Calculated properties

InGaZnO₄ (amorphous), In atom (with a share of the trapped electrons; neighbours O at 2.10, 2.24 and 2.30 Å; nearest metal In at 2.99 Å; 3.11 Å from the defect) at interstitial H (charge -1; as a hydroxyl; nearest metals Zn at 2.4 Å, Ga at 2.4 Å, Zn at 2.7 Å, In at 3.1 Å and In at 3.3 Å) | LAK ΔSCF on r²SCAN geometries (remark: not checked against measurements; a learned potential made the glass; metals trap two of the electrons, and in HSE06 such forms are almost never as stable as charge +1; includes a lasting rearrangement of the glass; without the cell's charged background, about 0.2 eV higher per unit of positive charge) | core-level In 3d binding-energy shift (relative to its element's mean in the defect-free film) 0.40 eV